DFT results

Compound & Symmetry & Case & Functional & Remark & Result & experiment \\
\hline
YCu$_{2}$Sn$_{2}$ & P4/nmm & - & r2SCAN & - & density of states within about 0.2 eV of the Fermi level 0.299 states/eV per atom & - \\
NiGe$_{2}$ & C2/m & - & PET-OMat-S (machine-learned potential) & - & volume 16 Å³/atom & - \\
Pd$_{3}$Cu$_{3}$Sn$_{2}$ & Pmmm & - & rev-vdW-DF2 & - & density of states within about 0.2 eV of the Fermi level 0.415 states/eV per atom & - \\
Li2SiO3 & Cmc21 & - & r2SCAN & doubtful: it includes the strain energy of another functional's geometry & formation energy -2.7 eV/atom & formation enthalpy = -390 kcal/mol (298 K) \\
Ru$_{2}$Pt$_{2}$PdMn$_{2}$Ni & C2/m & - & PBEsol+DMFT & - & calculated band gap 0.0 eV & - \\
InAl3As3P & Amm2 & - & AK13 & - & hole mass (harmonic mean over directions) 0.334 m_e & - \\
NaMgSbCl$_{6}$ & P312 & - & BLYP & - & lowest optical phonon at the zone centre (negative if imaginary) 44.98 cm⁻¹ & - \\
Pd$_{2}$AuIn & P4/mmm & - & r2SCAN & - & elastic Debye temperature 272.7 K & - \\
hexachlorobenzene (C$_{6}$Cl$_{6}$) & - & - & PET-MAD-S 1.6+D3(BJ) (machine-learned potential) & - & volume 18 Å³/atom & - \\
Mg$_{3}$In$_{2}$O$_{6}$ & R3m & - & evGW@r²SCAN & - & calculated band gap 3.6 eV & - \\
MnSe & P$\bar{3}$m1 & +1% (0001) biaxial strain & mTASK & - & largest spin moment on one atom 4.558 μB & - \\
Hf$_{2}$S$_{2}$SeTe & Pm & - & HSE12s & - & calculated band gap 0.5 eV & - \\
YScAu2Ge2 & P3m1 & - & rev-vdW-DF2 & - & calculated band gap 0.0 eV & - \\
Mo$_{5}$Sn & Cmmm & cell parameters taken from Ta$_{5}$Sn & r2SCAN & - & calculated band gap 0.0 eV & - \\
MgCd$_{2}$Zn$_{3}$S$_{6}$ & P3m1 & biaxially strained by +2% in the (11$\bar{2}$0) plane, cell otherwise fixed & PET-OMAD-S+D3(BJ) (machine-learned potential) & - & energy relative to the unstrained cell 8.189 meV/atom; mean in-plane stress, positive in tension 3.015 GPa & - \\
NiAuAg$_{4}$ & P4/mmm & - & PET-OMat-S (machine-learned potential) & - & volume 20 Å³/atom & - \\
SnNbMo$_{2}$S$_{8}$ & P$\bar{6}$m2 & - & rev-vdW-DF2 & - & formation energy -0.8 eV/atom & - \\
Ba3Bi2P4 & C2/c & - & SevenNet-0 (machine-learned potential) & doubtful: it relaxed to a cell whose proportions differ from the given one's by over 8%; without LO-TO splitting & highest zone-center phonon frequency 258 cm-1 & - \\
Ca$_{2}$Ir$_{3}$As$_{4}$ & P4mm & ε_[001] = +0.75%, uniaxial & r2SCAN & doubtful & density of states within about 0.2 eV of the Fermi level 0.367 states/eV per atom & - \\
CoSb2-type IrN$_{2}$ & - & ε_[010] = -1%, uniaxial & r2SCAN & - & mean electron effective mass 1.48 m_e & - \\
Cu9Ni2Au & P4/mmm & - & r²SCAN-L & - & formation energy 0.0 eV/atom & - \\
stannite-type Cu$_{2}$HgSnS$_{4}$ & - & ε_[100] = -1.5%, uniaxial & r2SCAN & - & energy relative to the unstrained cell 0.656 meV/atom; uniaxial stress, positive in tension -0.607 GPa & - \\
SrRh2S6 & P-31m & - & WC & - & volume 20 Å³/atom & - \\
NiIn$_{2}$SnO$_{6}$ & R3 & - & r²SCAN+rVV10 & - & mean electron effective mass 0.23 m_e & - \\